GW (G0W0@PBEsol) gives the neutral germanium self-interstitial (Ge(i)) in PbGe2Br6 [No. 166] (supercell size: 36 atoms) a calculated energy gap between occupied and unoccupied states of 1.411 eV.
HSE gives a tin-on-antimony substitution (Sn(Sb)) (site 2 of 2) in GaIn3P2Sb2 [No. 1] (1 out of 8) a calculated energy gap between occupied and unoccupied states of 0.000 eV.
GGA-PBEsol predicts that neutral zinc on the mercury site (Zn(Hg)) in Zn3HgSTe3 [No. 38] (supercell size: 32 atoms) has a calculated energy gap between occupied and unoccupied states of 0.198 eV.
HSE predicts that a neutral antimony vacancy (V(Sb)) (next to 3 Al and 1 Ga) in Al2Ga5As5Sb2 [No. 8] (supercell size: 42 atoms) has a calculated energy gap between occupied and unoccupied states of 0.000 eV.
TM gives Sb substituting for Te (site 7 of 8) in Hg10SSeTe8 [P1] (1 in 16) (remark: doubtful: the moment doesn't fit the electron count, so bands are partly filled on this k-mesh) a calculated energy gap between occupied and unoccupied states of 0.000 eV.
PBEsol+D3(BJ) gives neutral tin on the gallium site (Sn(Ga)) in SnGa2ZnO6 [No. 164] (supercell size: 40 atoms) a calculated energy gap between occupied and unoccupied states of 0.000 eV.
TASK gives the neutral silicon self-interstitial (Si(i)) in SnSi2As4 [No. 111] (supercell size: 28 atoms) a calculated energy gap between occupied and unoccupied states of 0.000 eV.
GGA-PBEsol gives a vanadium-on-chromium substitution in CrCoCu2O4 [No. 12] (1 out of 4) a calculated energy gap between occupied and unoccupied states of 0.000 eV.
r²SCAN predicts that an iron-on-silicon substitution (Fe(Si)) (site 3 of 3) in delta-SrSiO3 (1 out of 6) has a calculated energy gap between occupied and unoccupied states of 1.008 eV.
r²SCAN gives a sodium-on-molybdenum substitution (Na(Mo)) in rocksaline MoMgN2 (1 out of 8) (remark: doubtful: the moment doesn't fit the electron count, so bands are partly filled on this k-mesh) a calculated energy gap between occupied and unoccupied states of 0.000 eV.
r2SCAN+rVV10 predicts that a tungsten-on-silver substitution (W(Ag)) in GaAgTe2 [No. 122] (1 out of 8) has a calculated energy gap between occupied and unoccupied states of 0.000 eV.
CAM-B3LYP gives neutral cobalt on the silicon site (Co(Si)) (site 2 of 3) in WCo2Si3 [No. 115] (supercell size: 24 atoms) (remark: doubtful: the moment doesn't fit the electron count, so bands are partly filled on this k-mesh) a calculated energy gap between occupied and unoccupied states of 0.000 eV, a M_tot per cell of 2.75 μB and a maximum local spin moment of 2.319 μB.